DFT results

A15 V3Sb, r2SCAN structure; r²SCAN; specific Sharvin conductance, (001) plane: 0.233 ×10¹⁵ S/m²; specific Sharvin conductance, (110) plane: 0.242 ×10¹⁵ S/m²; specific Sharvin conductance, (111) plane: 0.245 ×10¹⁵ S/m²
amorphous indium-gallium oxide (1:5 In:Ga), Ga atom (bonded to 4 O at 1.79 to 1.90 Å), defect-free, quenched sample 1; HSE06 on r2SCAN geometries (remark: such values missed their lab check; a learned potential made the glass); ⁷¹Ga quadrupole coupling constant (C_Q): -24.0 MHz
cubic RuAl (Pm-3m, No. 221), surface step running in the [011] direction on the (100) facet with aluminum termination, unreconstructed, one layer high, from the vicinal (3 -1 1) surface with terraces 6.3 Å wide, second lowest-energy edge termination in PBEsol at midway chemical potentials, whose least coordinated atom is Al with 4 neighbours, with 1 more Al atom per period than the crystal and its terraces would have, for the Al atom with 11 neighbours within 3.09 Å; PBEsol; z − z_bulk (z along the outward normal of the vicinal surface): -0.08 Å; mean signed deviation of bond lengths from their bulk values: -1.8 %
production of NH2⁻ plus MgF by dissociative attachment of a free electron to vapor-phase MgF(NH2); CCSD(T)//ωB97X-D3(BJ) (remark: not checked against measurements); Eth (thermochemical, 0 K): 2.85 eV
gas-phase protolysis Rh(C2H4)2(acac) + CH3OH → Rh(C2H4)2(CH3O) + Hacac, Hacac: acetylacetone (enol), acac: acetylacetonate; collision-limit rate theory on PBE0-D3(BJ)//ωB97X-D3(BJ) (remark: the same calculation in ωB97M-V missed its lab check on rates; no saddle was found, and the real rate may be far lower); log10 of an upper bound on the high-pressure-limit rate coefficient in cm³ molecule⁻¹ s⁻¹ at 100 °C: -25.0; log10 of an upper bound on the high-pressure-limit rate coefficient in cm³ molecule⁻¹ s⁻¹ at 200 °C: -21.3; log10 of an upper bound on the high-pressure-limit rate coefficient in cm³ molecule⁻¹ s⁻¹ at 300 °C: -18.8; log10 of an upper bound on the high-pressure-limit rate coefficient in cm³ molecule⁻¹ s⁻¹ at 400 °C: -17.1
Si-C bond-breaking step in wet etching of low-k SiCOH (modeled by the Si(OSiH3)(OH)2-CH3 cluster) by aqueous HF2⁻, 3 further explicit waters, etchant at 1 mol/L, associative path; ωB97M-V/SMD//B3LYP-D4 (remark: this method missed its lab check); Gibbs free energy barrier at 25 °C (largest rise from the reactants or any preceding minimum): 153.7 kJ mol⁻¹; common logarithm of the transition-state theory (TST) rate per bond per second in 1 molar etchant at 25 °C: -14.1; log10 k_Eyring (second order, per bond, k in L mol⁻¹ s⁻¹, dilute limit, 25 °C): -14.1
hexagonal ZrRhGa (P-62m, No. 189), r2SCAN structure; r2SCAN + Boltzmann transport with a constant mean free path (remark: this method missed its lab check; the bands' parts of the mean Hall coefficient nearly cancel, so unequal scattering could change even its sign; so anisotropic that a polycrystal's value can lie far from the mean); apparent carrier concentration from the magnitude of the mean Hall coefficient at 295 K: 7.07 ×10²² cm⁻³; Hall mobility per nm of mean free path at 295 K: 0.492 cm²/Vs
gas-phase dissociation InCl(OiPr) → InCl + OiPr; CCSD(T)//ωB97X-D3(BJ) (remark: not checked against measurements); D_0: 1.17 eV
wurtzite Al0.67Sc0.33N with Ca on 8.33% of the cation sites and Si on 8.33% of the cation sites, stress-free, one quasi-random Al24Sc16Si4Ca4N48 cell, single domain; HSE06 (remark: not checked against measurements); C11: 277 GPa; C12: 140 GPa; C13: 125 GPa; C33: 193 GPa; C44: 93 GPa
wurtzite Al0.75Sc0.25N with Y on 16.7% of the cation sites, (0001) film at -2% biaxial strain, one quasi-random Al28Sc12Y8N48 cell; r2SCAN+rVV10; mean Z* of Al normal to the c axis: 2.64 e; mean Z*33 of Al (3 ∥ c): 2.71 e; mean Z* of Y normal to the c axis: 3.26 e; mean Z*33 of Y (3 ∥ c): 3.34 e; mean Z* of Sc normal to the c axis: 3.04 e; mean Z*33 of Sc (3 ∥ c): 3.25 e
interfacial Cu in the Rh(111)/Ta-TaN(0001) coincidence interface (Ta-terminated TaN, WC structure type), one solute atom per 1.00 nm², matched at 16:13 surface cells, rotated by 13.9°, TaN strained by 1.5% and 1.5%; r²SCAN (remark: this method missed its lab check; an idealized interface, with no sites tried inside the TaN; the host has moments that may be an artifact; the conductor would break within itself first); Rice-Wang strengthening energy per solute atom (positive = strengthening, negative = embrittling), solute remaining on the Rh surface: -0.20 eV; change in the Griffith work of interfacial separation due to the solute (solute on the Rh fracture surface): -0.03 J/m²
clean W(110), tetraisopropoxohafnium adsorbed on a full inhibitor layer of acetic acid (bound by AcOH → C2H3O2* + ½ H2; 7.4 per nm²), less one molecule per cell,, 1.48 nm² cell; optB88-vdW//r2SCAN+rVV10 (remark: not checked against measurements); molecular adsorption energy (negative if bound): -1.02 eV